Computed values

According to RPBE+D3, KLiH2S2 (P-4m2, No. 115) (remark: doubtful) has a harmonic mean of the directional hole effective masses of 1.299 m_0.

According to r2SCAN, Fe$_2$CoNi (P4/mmm) has a D(E) averaged from about 0.2 eV below to about 0.2 eV above E$_F$ of 0.856 states/eV per atom, an average Fermi velocity of 3.447 10⁵ m/s, a spin polarization around the Fermi energy of -69.92 % and a maximum site-projected spin moment of 3.260 μB.

At the PBE level, Li2AgAl3O6 (C2/m) (-0.8% biaxial strain in the (001) plane) (remark: doubtful) shows a harmonic mean of the directional hole effective masses of 3.528 m_0.

At the PBE level, BaCaHf$_2$O$_6$ (Pmm2) shows a bulk modulus of 144 GPa.

As measured, Al0.5In0.5N (alloy, wurtzite, P63mc) has an optical gap of 2.56 eV (film, sputtered on sapphire, degenerate n-type 10^20-10^21 cm-3, Burstein-Moss shifted). At the HSE06@PBE level, InAlN$_2$ (I$\bar{4}$2d) shows a theoretical direct gap E$_g$,dir of 2.509 eV.

At the PBEsol level, α-gallium oxide (ε$_{biax}$ = +2.4% in the (0001) plane) shows a strain energy per atom of 15.45 meV/atom and a mean in-plane stress σ$_∥$ (positive = tensile) of 10.31 GPa.

According to BLYP, HfGeSi2O8 (P3m1) (at 3 GPa) has a harmonic mean of the directional hole effective masses of 1.681 m_0.

According to PBEsol, Ga$_4$PAs$_2$Sb (Pmm2) has a wavenumber of the lowest-lying optical phonon at the Brillouin zone centre (negative if imaginary) of 53.22 cm^-1.

According to PBE+D2, VAsH (P3m1) (remark: doubtful: it includes the strain energy of another functional's geometry) has a heat of formation of 0.03 eV atom⁻¹.

At the PBEsol level, Bi2FeAlO6 (R3) (+1.12% shear strain between [0001] and [11-20]) shows a magnetic moment per atom of 0.50 μB/atom.

At the r2SCAN level, GeSiO4 (C2) (+4.5% uniaxial strain along [001], other dimensions held) (remark: doubtful) shows a harmonic mean of the directional hole effective masses of 3.786 m_0.

At the PBE level, FeMnLiNi (Pmmm) shows a heat of formation of 0.17 eV atom⁻¹.

According to GW (G₀W₀@PBE), 3R-MoS2 (R3m) (-0.75% biaxial strain in the (0001) plane) has a theoretical band gap of 1.16 eV.

Measurements on Cs3Sb (Fm-3m) find a = 9.14 Å (cubic) and a density of 4.4 g/cm³ (cubic). At the PBEsol level, cubic Cs3Sb (Fm-3m) shows a unit-cell parameter a of 9.044 Å, a ρ$_{calc}$ of 4.673 g/cc, an average nearest-neighbor distance of 3.916 Å, a minimum first-shell distance around Sb of 3.916 Å and a maximum distance from Sb to its first-shell neighbors of 3.916 Å.

At the PBEsol level, copper shows a DOS(E$_F$) of 0.300 states/eV per atom and an average Fermi velocity of 10.87 10⁵ m/s.

At the PBEsol level, Li12Ga4SO11 (Amm2) (remark: doubtful) shows a harmonic mean of the directional hole effective masses of 1.886 m_0.

According to HSE06@PBE, NaMgSb (P4/nmm) has a theoretical direct gap E$_g$,dir of 1.711 eV.

At the PBE level, Al$_6$PAs$_3$Sb$_2$ (P3m1) (at 2 GPa) shows an average volume per atom of 24.4 A^3/atom.

At the PBEsol level, In2AlSbAs2 (P3m1) (+1.6% biaxial strain in the (0001) plane) shows a wavenumber of the lowest-lying optical phonon at the Brillouin zone centre (negative if imaginary) of 30.90 cm^-1.

At the PBEsol level, FeCo$_2$Pt (Pmm2) (uniaxial ε_[010] = +2.4%, ε$_⊥$ = 0) shows a magnetic moment per atom of 1.58 μB/atom.

According to PW91, NiSi (Pmmn) (+1.2% biaxial strain in the (001) plane) has a D(E) averaged from about 0.2 eV below to about 0.2 eV above E$_F$ of 0.294 states/eV per atom, an average Fermi velocity of 5.688 10⁵ m/s, a strain energy per atom of 3.335 meV/atom and a mean in-plane stress σ$_∥$ (positive = tensile) of 3.785 GPa.

At the CHGNet 0.3.0 (machine-learned potential) level, TiNbGe$_4$ (F222) (-4.5% (001) biaxial strain, out-of-plane dimension fixed) shows a strain energy per atom of 73.29 meV/atom and a mean in-plane stress σ$_∥$ (positive = tensile) of -16.93 GPa.

At the rev-vdW-DF2 level, half-Heusler TiNiSi (ε$_{biax}$ = -3.6% in the (110) plane) shows a wavenumber of the lowest-lying optical phonon at the Brillouin zone centre (negative if imaginary) of 297.1 cm^-1.

Measurements on unstrained SnPbO3 (phase not stated) find a density of 8.1 g/cm³. According to LDA, SnPbO$_3$ (Amm2) (ε$_{biax}$ = -1.2% in the (001) plane) has a unit-cell parameter a of 3.976 Å, a unit-cell edge length b of 5.650 Å, a c of 5.821 Å, a ρ$_{calc}$ of 9.495 g/cc, an average nearest-neighbor distance of 2.073 Å and a minimum first-shell distance around O of 1.992 Å.

At the LDA level, SnSi$_6$C$_7$ (I$\bar{4}$m2) shows a theoretical band gap of 1.04 eV.

According to LDA, Co$_2$Ni$_5$Al$_7$ (P2/m) (ε$_{biax}$ = +1.2% in the (010) plane) has a maximum distance from Al to its first-shell neighbors of 2.913 Å and an out-of-plane strain ε$_⊥$ for the (010) orientation of -1.299 %.

According to PET-OMat-S (machine-learned potential), CuBiOTe (P4/nmm) (+0.5% biaxial strain in the (001) plane) has a strain energy per atom of 0.386 meV/atom and a mean in-plane stress σ$_∥$ (positive = tensile) of 0.615 GPa.

According to PBE, Ti8CN7 (Cmmm) (+3% biaxial strain in the (001) plane) has a theoretical band gap of 0.00 eV.

According to r2SCAN, SbGe$_2$BiSe$_5$ (P3m1) (remark: doubtful: it includes the strain energy of another functional's geometry) has a heat of formation of -0.22 eV atom⁻¹.

At the BLYP+D3(BJ) level, Sr$_6$SiGeO$_2$ (Imm2) shows a theoretical band gap of 0.22 eV.

According to SevenNet-l3i5 (machine-learned potential), FePt$_2$Ni (Pmmm) has a wavenumber of the lowest-lying optical phonon at the Brillouin zone centre (negative if imaginary) of 62.66 cm^-1.

According to PET-OMat-S+D3(BJ) (machine-learned potential), In3GaSe4 (P3m1) (-2% biaxial strain in the (0001) plane) (remark: without LO-TO splitting) has a highest phonon wavenumber at q = 0 (without LO–TO splitting) of 262 cm^-1.